DFT results

At the HSE06 level, a Si atom (bonded to 1 F at 1.60 Å and 3 Si at 2.34 to 2.36 Å; bonded to the added F; 0.8 Å into the Si0.75Ge0.25 from the interface) at a Si dangling bond (backed by three Si, a centre of the Pb family) with added F (charge 0; 0.1 Å into the Si0.75Ge0.25 from the interface) in a stack of SiO2/Si0.75Ge0.25(110) system with the in-plane lattice parameter fixed to that of Si (remark: one small model of the interface) shows a net charge on Si from ground-state IAO population analysis of 0.54 e.
According to HSE06, a Si atom (bonded to 4 Si at 2.34 to 2.35 Å; 2.6 Å from the defect's centre; 8.7 Å into the Si from the interface) at interstitial H (charge -1; 8.4 Å into the Si from the interface) in a stack of SiO2 on (110) silicon (remark: one small model of the interface) has a net charge on Si from ground-state IAO population analysis of -0.01 e.